First-principles data

B6P in R-3m, rhombohedral by r2SCAN+rVV10 -> density 2.61 g/cm3, energy relative to competing phases -184 meV/atom, cohesive energy (E_coh) 6.23 eV atom⁻¹; vs measured: density = 2.597 g/cm³ (boron carbide type, 300 K, X-ray)
Zr2CuGeSi3 in Cmcm, orthorhombic by r²SCAN -> density 5.86 g/cm3, energy relative to competing phases 14 meV/atom, cohesive energy (E_coh) 5.32 eV atom⁻¹, DOS at the Fermi level 0.27 per eV per atom
K6Zn4O6(O2) in P-1, triclinic by r²SCAN -> density 3.15 g/cm3, energy relative to competing phases 84 meV/atom, cohesive energy (E_coh) 3.26 eV atom⁻¹
GdFe4Al8 in I4/mmm, tetragonal by r²SCAN -> density 5.19 g/cm3, energy relative to competing phases -28 meV/atom, cohesive energy (E_coh) 4.33 eV atom⁻¹, DOS at the Fermi level 0.46 per eV per atom
FeB-type ThSi by r²SCAN -> density 8.86 g/cm3, energy relative to competing phases -29 meV/atom, cohesive energy (E_coh) 6.02 eV atom⁻¹, DOS at the Fermi level 0.55 per eV per atom; vs measured: density = 8.962 g/cm³ (X-ray)
CaSnF6 in R-3, rhombohedral by r²SCAN -> density 3.33 g/cm3, energy relative to competing phases -90 meV/atom, cohesive energy (E_coh) 4.62 eV atom⁻¹
YAgAl2 in R-3m, rhombohedral by r²SCAN -> density 5.34 g/cm3, energy relative to competing phases 18 meV/atom, cohesive energy (E_coh) 4.00 eV atom⁻¹, DOS at the Fermi level 0.51 per eV per atom
Cu16MnGa15Se24S8 in P1, triclinic by r²SCAN -> density 5.27 g/cm3, energy relative to competing phases 7 meV/atom, cohesive energy (E_coh) 3.61 eV atom⁻¹, DOS at the Fermi level 0.16 per eV per atom
PbHo5Te5 in C2/m, monoclinic by r2SCANh -> density 8.03 g/cm3, energy relative to competing phases -11 meV/atom
Ba4O3 in R-3m, rhombohedral by rev-vdW-DF2 -> density 5.51 g/cm3, energy relative to competing phases 46 meV/atom, DOS at the Fermi level 0.43 per eV per atom
BaCu2O2 in I4_1/amd, tetragonal by r²SCAN -> density 5.98 g/cm3, energy relative to competing phases -4 meV/atom, cohesive energy (E_coh) 4.60 eV atom⁻¹
CaSc2O4 in Cmcm, orthorhombic by r²SCAN -> density 3.89 g/cm3, energy relative to competing phases 16 meV/atom, cohesive energy (E_coh) 6.75 eV atom⁻¹; vs measured: CaSc2O4 (Pnma): density = 3.89 g/cm³
NaSr2Nb2O7 in I4/mmm, tetragonal by r²SCAN -> density 5.03 g/cm3, energy relative to competing phases 46 meV/atom, cohesive energy (E_coh) 6.06 eV atom⁻¹, DOS at the Fermi level 0.18 per eV per atom
trirutile Ta2VO6 by r²SCAN -> density 8.15 g/cm3, energy relative to competing phases -46 meV/atom, cohesive energy (E_coh) 7.15 eV atom⁻¹
SrTaSe3 in P6_3/mmc, hexagonal by r2SCAN+rVV10 -> density 6.69 g/cm3, energy relative to competing phases 148 meV/atom, cohesive energy (E_coh) 5.05 eV atom⁻¹, DOS at the Fermi level 0.23 per eV per atom
ScAs5 in P2_1/m, monoclinic by r²SCAN -> density 5.19 g/cm3, energy relative to competing phases 159 meV/atom, cohesive energy (E_coh) 3.42 eV atom⁻¹